DFT (PBEsol) run on FeCoAl₂ [#123], neutral vacancy on the aluminum sublattice (V_{Al}), +2.25% biaxial strain in the (001) plane, 32-atom supercell finished: mean outward shift of the defect site's first shell of neighbours = -0.047 Å, largest shift of a host atom = 0.223 Å
r2SCAN meta-GGA run on LaAu2Ge2 [I4/mmm], neutral La vacancy, 25-atom cell finished: mean outward shift of the defect site's first shell of neighbours = 0.004 Å, largest shift of a host atom = 0.060 Å
r2SCAN meta-GGA run on YPd5Sn [P4/mmm], neutral Pd vacancy (12-fold site), 28-atom cell finished: mean outward shift of the defect site's first shell of neighbours = -0.015 Å, largest shift of a host atom = 0.063 Å
r2SCAN meta-GGA run on ordered HgS₀.₅Se₀.₅ [#122], neutral vacancy on the sulfur sublattice (V_{S}), calculated in a cell of 32 atoms finished: mean outward shift of the defect site's first shell of neighbours = -0.581 Å, largest shift of a host atom = 0.582 Å
r2SCAN meta-GGA run on ordered Hf₀.₂₅Zr₀.₅Ti₀.₂₅N [#12], neutral vacancy on the hafnium sublattice (V_{Hf}), calculated in a cell of 32 atoms finished: mean outward shift of the defect site's first shell of neighbours = 0.109 Å, largest shift of a host atom = 0.174 Å
r2SCAN meta-GGA run on LaCuOTe [#129], neutral vacancy on the tellurium sublattice (V_{Te}), calculated in a cell of 32 atoms finished: mean outward shift of the defect site's first shell of neighbours = -0.438 Å, largest shift of a host atom = 0.439 Å
r2SCAN meta-GGA run on Sr2RhZn [R3m], neutral Sr vacancy (site 2 of 2), 28-atom cell finished: mean outward shift of the defect site's first shell of neighbours = -0.015 Å, largest shift of a host atom = 0.152 Å
r2SCAN meta-GGA run on TiTaNb2N4 [P4mm], neutral Nb-on-Ti antisite, 32-atom cell finished: mean outward shift of the defect site's first shell of neighbours = 0.053 Å, largest shift of a host atom = 0.144 Å
r2SCAN meta-GGA run on ordered Sn₀.₃₇₅Ge₀.₂₅Si₀.₃₇₅ [#25], neutral germanium antisite on the tin site (Ge_{Sn}) (site 2 of 3), calculated in a cell of 32 atoms finished: mean outward shift of the defect site's first shell of neighbours = -0.128 Å, largest shift of a host atom = 0.136 Å
r2SCAN meta-GGA run on SrYPt2Ga2 [C2/m], neutral Sr vacancy, 24-atom cell finished: mean outward shift of the defect site's first shell of neighbours = -0.011 Å, largest shift of a host atom = 0.110 Å
r2SCAN meta-GGA run on Ti₃WGeSi₇ [#3], neutral vacancy on the silicon sublattice (V_{Si}) (site 5 of 7), calculated in a cell of 36 atoms finished: mean outward shift of the defect site's first shell of neighbours = -0.023 Å, largest shift of a host atom = 0.127 Å
r2SCAN meta-GGA run on La₂Co₃NiSi₄ [#115], neutral nickel antisite on the cobalt site (Ni_{Co}) (site 1 of 3), calculated in a cell of 30 atoms finished: mean outward shift of the defect site's first shell of neighbours = 0.039 Å, largest shift of a host atom = 0.043 Å
r2SCAN+D3(BJ) run on TaWMo₂S₈ [#6], neutral vacancy on the sulfur sublattice (V_{S}) (site 5 of 8), calculated in a cell of 24 atoms finished: mean outward shift of the defect site's first shell of neighbours = -0.014 Å, largest shift of a host atom = 0.034 Å
r2SCAN meta-GGA run on NiAsO₂ [#1], neutral vacancy on the oxygen sublattice (V_{O}) (site 1 of 4), calculated in a cell of 32 atoms (remark: not the ground state) finished: mean outward shift of the defect site's first shell of neighbours = 0.016 Å, largest shift of a host atom = 0.326 Å
r2SCAN meta-GGA run on ordered Sr₀.₇₅Ca₀.₂₅Rh₂ [#8], neutral vacancy on the strontium sublattice (V_{Sr}) (next to 12 Rh and 4 Sr), calculated in a cell of 36 atoms finished: mean outward shift of the defect site's first shell of neighbours = -0.031 Å, largest shift of a host atom = 0.518 Å
DFT (PBEsol) run on BaSn₂O₃ [#5], neutral vacancy on the barium sublattice (V_{Ba}) (4-fold site), calculated in a cell of 36 atoms finished: mean outward shift of the defect site's first shell of neighbours = 0.080 Å, largest shift of a host atom = 0.766 Å
HSE06 hybrid DFT run on Ruddlesden-Popper K₃Ni₂F₇, neutral vacancy on the fluorine sublattice (V_{F}) (site 1 of 3), calculated in a cell of 24 atoms (remark: not the ground state) finished: mean outward shift of the defect site's first shell of neighbours = -0.054 Å, largest shift of a host atom = 0.074 Å
r2SCAN meta-GGA run on Na₂CrO₄ [#121], neutral chromium antisite on the sodium site (Cr_{Na}), calculated in a cell of 28 atoms finished: mean outward shift of the defect site's first shell of neighbours = -0.409 Å, largest shift of a host atom = 0.440 Å
r2SCAN meta-GGA run on Na₃AlF₆ [#14], neutral vacancy on the sodium sublattice (V_{Na}) (8-fold site), calculated in a cell of 40 atoms finished: mean outward shift of the defect site's first shell of neighbours = 0.135 Å, largest shift of a host atom = 0.177 Å
DFT (PBEsol) run on Mn₂Pd₉Al [#123], neutral vacancy on the palladium sublattice (V_{Pd}) (site 1 of 4), calculated in a cell of 48 atoms finished: mean outward shift of the defect site's first shell of neighbours = -0.056 Å, largest shift of a host atom = 0.095 Å
r2SCAN meta-GGA run on BaSr₂Cu [#160], neutral strontium antisite on the barium site (Sr_{Ba}), calculated in a cell of 28 atoms finished: mean outward shift of the defect site's first shell of neighbours = -0.017 Å, largest shift of a host atom = 0.022 Å
r2SCAN meta-GGA run on Co₄Ni₃ [#176], neutral vacancy on the cobalt sublattice (V_{Co}) (next to 9 Co and 3 Ni), calculated in a cell of 28 atoms finished: mean outward shift of the defect site's first shell of neighbours = -0.027 Å, largest shift of a host atom = 0.038 Å
r2SCAN meta-GGA run on CaScCuS₂Te [#63], neutral vacancy on the scandium sublattice (V_{Sc}), calculated in a cell of 36 atoms finished: mean outward shift of the defect site's first shell of neighbours = 0.219 Å, largest shift of a host atom = 0.385 Å
r2SCAN meta-GGA run on ScTiSnN [#164], neutral vacancy on the scandium sublattice (V_{Sc}), calculated in a cell of 32 atoms finished: mean outward shift of the defect site's first shell of neighbours = 0.135 Å, largest shift of a host atom = 0.135 Å
r2SCAN meta-GGA run on MoGeO₄ [#109], neutral vacancy on the germanium sublattice (V_{Ge}), calculated in a cell of 24 atoms finished: mean outward shift of the defect site's first shell of neighbours = 0.206 Å, largest shift of a host atom = 0.320 Å
r2SCAN meta-GGA run on ordered La₇In₀.₅Al₀.₅ [#123], neutral indium antisite on the lanthanum site (In_{La}) (site 3 of 5), calculated in a cell of 32 atoms finished: mean outward shift of the defect site's first shell of neighbours = -0.087 Å, largest shift of a host atom = 0.164 Å
r2SCAN meta-GGA run on Sr₂Zn₅Sn₃ [#99], neutral vacancy on the tin sublattice (V_{Sn}) (site 2 of 3), calculated in a cell of 30 atoms finished: mean outward shift of the defect site's first shell of neighbours = -0.299 Å, largest shift of a host atom = 0.327 Å
DFT (PBEsol) run on InGa6AsSb6 [Cm], neutral Sb vacancy (site 3 of 6), 42-atom cell finished: mean outward shift of the defect site's first shell of neighbours = -0.619 Å, largest shift of a host atom = 0.931 Å
r2SCAN+rVV10 run on ordered WS₀.₅Te₁.₅ [#31], neutral vacancy on the tungsten sublattice (V_{W}) (next to 6 Te), calculated in a cell of 24 atoms finished: mean outward shift of the defect site's first shell of neighbours = -0.076 Å, largest shift of a host atom = 0.352 Å
r2SCAN meta-GGA run on ordered Sb₂Se₀.₅Te₂.₅ [#44], neutral tellurium antisite on the antimony site (Te_{Sb}) (site 4 of 4), calculated in a cell of 30 atoms finished: mean outward shift of the defect site's first shell of neighbours = 0.139 Å, largest shift of a host atom = 0.420 Å
r2SCAN meta-GGA run on ordered Ba₀.₅Sr₀.₅Zn [#160], neutral vacancy on the zinc sublattice (V_{Zn}) (site 1 of 2), calculated in a cell of 28 atoms finished: mean outward shift of the defect site's first shell of neighbours = 0.168 Å, largest shift of a host atom = 0.169 Å
r2SCAN meta-GGA run on CaSc₂Pd₂ [#127], neutral vacancy on the calcium sublattice (V_{Ca}), calculated in a cell of 30 atoms finished: mean outward shift of the defect site's first shell of neighbours = -0.052 Å, largest shift of a host atom = 0.280 Å